Calculated properties

| crystal | symmetry | system | theory | remark | result |
|---|---|---|---|---|---|
| UReB3 | P63/mmc | - | optB86b-vdW | - | DOS within ~0.2 eV of E_F 0.728 states/eV per atom |
| AgPd2Mg | Fm-3m | - | LDA | - | DOS within ~0.2 eV of E_F 0.207 states/eV per atom |
| VHf2Se6 | P-31m | - | r2SCAN+rVV10+SOC | - | DOS within ~0.2 eV of E_F 0.334 states/eV per atom; maximum atom-resolved spin moment 1.504 μB; max. abs. orbital moment on a single atom 0.042 μB |
| InAuPdZr | F-43m | under biaxial strain of +1% in the (111) plane | r2SCAN-L | - | DOS within ~0.2 eV of E_F 0.457 states/eV per atom; average v_F 5.651 10⁵ m/s; strain energy per atom 2.550 meV atom⁻¹; mean in-plane normal stress in the tension-positive convention 2.226 GPa |
| GaAgNi4 | Cmmm | - | GAM | - | DOS within ~0.2 eV of E_F 1.200 states/eV per atom |
| SnSTe | R-3m | - | SCAN+rVV10 | - | DOS within ~0.2 eV of E_F 0.302 states/eV per atom; total-energy difference E − E_P2/m 50.18 meV atom⁻¹ |
| PbAu2 | Fm-3m | - | AM05 | - | DOS within ~0.2 eV of E_F 0.412 states/eV per atom; average v_F 9.597 10⁵ m/s |
| Al4CoNi2 | R-3m | - | r2SCAN+rVV10 | - | DOS within ~0.2 eV of E_F 0.727 states/eV per atom |
| Co5Ni3Fe2 | Amm2 | on the lattice of Co5Ni3Pt2 | HSE06 | - | DOS within ~0.2 eV of E_F 0.284 states/eV per atom; spin polarization P close to the Fermi level -18.90 %; maximum atom-resolved spin moment 3.312 μB |
| Co3CeB2 | P6/mmm | - | GAM | - | DOS within ~0.2 eV of E_F 0.759 states/eV per atom |
| SnNi2Rh | P4/mmm | - | GGA-PBEsol | - | DOS within ~0.2 eV of E_F 1.092 states/eV per atom; average v_F 2.135 10⁵ m/s; spin polarization P close to the Fermi level -18.20 %; maximum atom-resolved spin moment 0.190 μB |
| Sn3AgAu4Eu2 | P-4m2 | - | GGA-PBEsol | doubtful | DOS within ~0.2 eV of E_F 1.141 states/eV per atom |
| Ga6Pd | P4/mmm | - | GGA-PBEsol | - | DOS within ~0.2 eV of E_F 0.334 states/eV per atom |
| Ir7Sn | Fm-3m | - | vdW-DF3-opt2 | doubtful: the average over energy may be far from the value at the Fermi level itself, and can even change the other way | DOS within ~0.2 eV of E_F 0.836 states/eV per atom |
| Zr4SiN5 | R-3m | 6 GPa | GGA-PBEsol | - | DOS within ~0.2 eV of E_F 0.333 states/eV per atom |
| LiAg4Sc5 | P4/mmm | - | r2SCAN+D3(BJ) | - | DOS within ~0.2 eV of E_F 0.809 states/eV per atom |
| fcc Ir | Fm-3m | +3% shear strain between [110] and [001] | SCAN | - | DOS within ~0.2 eV of E_F 0.775 states/eV per atom; average v_F 8.905 10⁵ m/s; strain energy per atom 11.96 meV atom⁻¹; τ_shear 9.377 GPa |
| Al7Co | Fm-3m | - | GGA-PBEsol | - | DOS within ~0.2 eV of E_F 0.494 states/eV per atom |
| ordered Mg1.5Zn0.5Au | Cmmm | - | TPSS | doubtful: the k-mesh, or the interpolation on it, may be too coarse | DOS within ~0.2 eV of E_F 0.267 states/eV per atom |
| 1T-TiTe2 | - | +0.5% axial strain in the [11-20] direction | r2SCAN+rVV10 | - | DOS within ~0.2 eV of E_F 0.418 states/eV per atom; average v_F 4.049 10⁵ m/s |
| Al4Pt2Ti | R-3m | - | vdW-DF-C09 | - | DOS within ~0.2 eV of E_F 0.641 states/eV per atom; spin polarization P close to the Fermi level 31.97 %; maximum atom-resolved spin moment 0.348 μB |
| InRhMg2 | Cmcm | +2.4% [001]/[010] shear strain | GGA-PBEsol | - | DOS within ~0.2 eV of E_F 0.431 states/eV per atom; strain energy per atom 1.388 meV atom⁻¹; τ_shear 1.007 GPa |
| Ni3Al | Cmmm | - | HSE06 | - | DOS within ~0.2 eV of E_F 0.431 states/eV per atom |
| NbW2S3Te3 | Cm | - | r²SCAN | - | DOS within ~0.2 eV of E_F 0.371 states/eV per atom |